DFT results

crystal; space group; system; functional; remark; substitution energy [eV]
Zr2WTi2C5; R3m; Hf substituting for Zr (site 1 of 2), 1 in 8; hybrid DFT (HSE06); -; -0.16
Al4Ni3Pt; I4/mmm; Sn substituting for Al, on 1 of 16 sublattice sites; vdW-DF2; doubtful: it includes the strain energy of another functional's geometry; 2.45
Ga4Pt6Sr; P-6m2; Hg substituting for Ga (9-fold site), on 1 of 12 sublattice sites; MS1; doubtful: it includes the strain energy of another functional's geometry; 2.88
Ca4Bi2O; I4/mmm; S substituting for O, 1 in 5; SevenNet-0 (machine-learned potential); -; 2.16
B2 PdAl; Pm-3m; Au substituting for Pd, 1 in 16; r2SCAN+rVV10; -; 1.11
ordered Cs0.6Li0.4Br; Cm; S substituting for Br (3-fold site), on 1 of 15 sublattice sites; r2SCAN+D4; -; 2.75
Al2CMo3; P4_132; Ag substituting for Mo, on 1 of 12 sublattice sites; MACE-MPA-0 (machine-learned potential); -; 1.71
AgAlHg2Te4; I-42m; Au substituting for Hg, on 1 of 8 sublattice sites; DFT (r2SCAN); -; 0.75
B2S5Sr2; P1; Ba substituting for Sr (8-fold site), on 1 of 8 sublattice sites; AM05; doubtful: it includes the strain energy of another functional's geometry; -0.08
O4SiZn2 phase II; -; Mo substituting for Si, on 1 of 6 sublattice sites; AM05; doubtful: it includes the strain energy of another functional's geometry; 4.78
Al2Cu3Ni3; R3m; Ag substituting for Cu (next to 4 Al, 1 Cu and 3 Ni), on 1 of 12 sublattice sites; DFT (r2SCAN); -; 0.91
Nb5Te4; I4/m; Bi substituting for Nb (12-fold site), on 1 of 15 sublattice sites; PET-OMAD-S (machine-learned potential); -; 2.43